Relaxed structures from a DFT study of these cases:
- Sc in place of one Co atom in the top plane of the ferromagnetic Co(0001) surface
- Sc in place of one Co atom 1.9 Å below the ferromagnetic Co(0001) surface
- Sc in place of one Co atom 4.0 Å below the ferromagnetic Co(0001) surface

They can include metastable forms, forms that only their symmetry keeps from distorting, and reference structures, such as a clean host or a free molecule. Many lattices were held, and may come from another functional. Learned potentials proposed many of the starting structures, and made any amorphous part.

A slab (53 Co and 1 Sc atoms, net moment 81.4 μB), relaxed in rev-vdW-DF2 with the first 18 atoms held:
54
Lattice="7.4199 0 0 -3.7099 6.4258 0 0 0 23.5" pbc="T T F"
Co 0 1.428 5.5
Co 2.473 1.428 5.5
Co 4.947 1.428 5.5
Co -1.237 3.57 5.5
Co 1.237 3.57 5.5
Co 3.71 3.57 5.5
Co -2.473 5.712 5.5
Co 0 5.712 5.5
Co 2.473 5.712 5.5
Co 1.237 0.714 7.497
Co 3.71 0.714 7.497
Co 6.183 0.714 7.497
Co 0 2.856 7.497
Co 2.473 2.856 7.497
Co 4.947 2.856 7.497
Co -1.237 4.998 7.497
Co 1.237 4.998 7.497
Co 3.71 4.998 7.497
Co 0.003 1.43 9.512
Co 2.473 1.427 9.512
Co 4.943 1.43 9.512
Co -1.237 3.571 9.515
Co 1.236 3.57 9.512
Co 3.71 3.57 9.512
Co -2.472 5.711 9.515
Co -0.001 5.711 9.515
Co 2.473 5.708 9.512
Co 1.236 0.708 11.497
Co 3.71 0.708 11.497
Co 6.183 0.714 11.476
Co -0.006 2.858 11.497
Co 2.473 2.856 11.485
Co 4.952 2.859 11.497
Co -1.237 4.998 11.49
Co 1.232 5.001 11.497
Co 3.715 5.001 11.497
Co -0.009 1.423 13.478
Co 2.473 1.429 13.499
Co 4.955 1.423 13.478
Co -1.237 3.592 13.539
Co 1.237 3.57 13.499
Co 3.709 3.57 13.499
Co -2.454 5.701 13.539
Co -0.02 5.701 13.539
Co 2.473 5.722 13.478
Co 1.21 0.755 15.433
Co 3.735 0.755 15.432
Co 0.022 2.813 15.432
Co 4.923 2.813 15.432
Co 1.284 5 15.432
Co 3.661 5 15.432
Co 6.183 0.714 15.454
Co 2.473 2.856 15.462
Sc -1.237 4.998 16.187

A slab (53 Co and 1 Sc atoms, net moment 81.7 μB), relaxed in rev-vdW-DF2 with the first 18 atoms held:
54
Lattice="7.4199 0 0 -3.7099 6.4258 0 0 0 23.5" pbc="T T F"
Co 0 1.428 5.5
Co 2.473 1.428 5.5
Co 4.947 1.428 5.5
Co -1.237 3.57 5.5
Co 1.237 3.57 5.5
Co 3.71 3.57 5.5
Co -2.473 5.712 5.5
Co 0 5.712 5.5
Co 2.473 5.712 5.5
Co 1.237 0.714 7.497
Co 3.71 0.714 7.497
Co 6.183 0.714 7.497
Co 0 2.856 7.497
Co 2.473 2.856 7.497
Co 4.947 2.856 7.497
Co -1.237 4.998 7.497
Co 1.237 4.998 7.497
Co 3.71 4.998 7.497
Co 0 1.428 9.517
Co 2.48 1.433 9.51
Co 4.94 1.433 9.51
Co -1.244 3.573 9.51
Co 1.244 3.573 9.51
Co 3.71 3.57 9.544
Co -2.474 5.704 9.51
Co 0 5.712 9.516
Co 2.474 5.704 9.51
Co 1.265 0.698 11.442
Co 6.155 0.698 11.442
Co 0 2.888 11.443
Co 3.71 0.713 11.502
Co 2.458 2.847 11.523
Co 4.962 2.847 11.523
Co -1.236 4.998 11.502
Co 1.236 4.998 11.502
Co 3.71 5.016 11.523
Co 2.533 1.416 13.548
Co 4.887 1.416 13.548
Co -1.256 3.628 13.548
Co 1.256 3.628 13.548
Co 3.71 3.57 13.526
Co -2.433 5.666 13.548
Co 0 5.712 13.548
Co 2.433 5.666 13.548
Sc 0 1.428 13.6
Co 3.71 0.708 15.516
Co 2.458 2.847 15.468
Co 4.962 2.847 15.468
Co -1.231 5.001 15.516
Co 1.231 5.001 15.516
Co 3.71 5.015 15.469
Co 1.286 0.685 15.658
Co 6.134 0.685 15.658
Co 0 2.913 15.658

A slab (53 Co and 1 Sc atoms, net moment 81.7 μB), relaxed in rev-vdW-DF2 with the first 18 atoms held:
54
Lattice="7.4199 0 0 -3.7099 6.4258 0 0 0 23.5" pbc="T T F"
Co 0 1.428 5.5
Co 2.473 1.428 5.5
Co 4.947 1.428 5.5
Co -1.237 3.57 5.5
Co 1.237 3.57 5.5
Co 3.71 3.57 5.5
Co -2.473 5.712 5.5
Co 0 5.712 5.5
Co 2.473 5.712 5.5
Co 1.237 0.714 7.497
Co 3.71 0.714 7.497
Co 6.183 0.714 7.497
Co 0 2.856 7.497
Co 2.473 2.856 7.497
Co 4.947 2.856 7.497
Co -1.237 4.998 7.497
Co 1.237 4.998 7.497
Co 3.71 4.998 7.497
Co -0.001 1.427 9.528
Co 4.948 1.427 9.528
Co -1.237 3.531 9.45
Co -2.507 5.731 9.45
Co 0.034 5.731 9.45
Co 2.473 5.713 9.528
Co 2.473 1.413 9.554
Co 1.223 3.577 9.554
Co 3.723 3.577 9.554
Co 6.183 0.714 11.53
Co 1.197 0.763 11.535
Co 3.75 0.763 11.535
Co 0.022 2.797 11.535
Co 4.924 2.797 11.535
Co 2.473 2.856 11.531
Sc -1.237 4.998 11.543
Co 1.299 5.008 11.535
Co 3.648 5.008 11.535
Co -0.002 1.427 13.589
Co 2.473 1.407 13.557
Co 4.948 1.427 13.589
Co 1.219 3.58 13.557
Co 3.728 3.58 13.557
Co 2.473 5.714 13.589
Co -1.237 3.531 13.668
Co -2.507 5.731 13.668
Co 0.034 5.732 13.668
Co 6.183 0.714 15.544
Co 2.473 2.856 15.485
Co 1.238 0.727 15.552
Co 3.709 0.727 15.552
Co 0.012 2.85 15.552
Co 4.934 2.85 15.552
Co -1.237 4.998 15.565
Co 1.247 4.99 15.552
Co 3.699 4.99 15.552
